Simulation summary

| compound | symmetry | case | functional | remark | result |
|---|---|---|---|---|---|
| BaHfSi3O9 | P-6c2 | Si vacancy | r2SCAN with HSE06 band edges | - | ε(2-/-) − E_v 3.00 eV; E_c − ε(2-/-) 3.48 eV; ε(4-/3-) − E_v 4.23 eV; E_c − ε(4-/3-) 2.25 eV |
| double perovskite IrZnLa₂O₆ | - | (11-3) surface, outermost layer O, subsurface 3 O | r²SCAN | - | Ir magnetic moment (topmost sites, within atomic spheres) 0.42 μ_B |
| AlCdSbS | R3m | Ni incorporated on the Al sublattice | r2SCAN+rVV10 with HSE06 band edges | - | free-to-bound emission linewidth at room temperature (hole capture in charge state -1) 0.22 eV |
| zinc-blende cadmium(II) telluride | - | Cd-on-Te antisite, in the growth that favours it most | r2SCAN+rVV10 with HSE06 band edges | further charges may be stable | formation energy ΔE_f with the Fermi level at the center of the bandgap 1.96 eV |
| CuZn2AlS4 | I-42m | N on S's site | r2SCAN with HSE06 band edges | further charges may be stable | no. of unpaired e⁻ (charge 0) 1; no. of unpaired e⁻ (charge -1) 0.00 |
| Co-Ga compound Co₂Ga₃ | P-3m1 | (01-11) surface, outermost layer Ga, subsurface Co | r²SCAN | - | Co magnetic moment (topmost sites, within atomic spheres) 1.56 μ_B |
| ceria (ceric oxide) | Fm-3m | (110) surface, outermost layer CeO₂, subsurface CeO₂ | r²SCAN | - | energy of occupied surface states above the valence band maximum 0.35 eV; scalar surface stress ½ Tr f (positive if tensile) 1.4 N/m |
| bixbyite yttrium sesquioxide | - | V_Y-mediated Ge_Y diffusion, q=-2 | RPA+ on HSE06's orbitals | this method missed its lab check | three-dimensional diffusion barrier 2.56 eV |
| Pb₂ZrTiO₆ (lead zirconate titanate 50/50) | R3m | interstitial H atom | HSE | - | ε(0/+) − E_v 3.25 eV; E_c − ε(0/+) 0.65 eV; ε(-/0) − E_v 3.29 eV; E_c − ε(-/0) 0.61 eV |
| In2GeS | I-42d | neutral Ge vacancy, Ge-rich | r2SCAN+rVV10 | - | energy of formation 2.1 eV |
| Cd2OSe | I-42d | (102) surface, ending in Cd over Cd2O2Se2, from the bulk band edges | HSE | - | IP 6.2 eV |
| LiSm₂OsO₆ (lithium samarium osmium oxide) | P2₁/c | (010) surface, outermost layer O, subsurface O, from the bulk band edges | r²SCAN | 4f levels left out | CBM depth below vacuum 4.2 eV |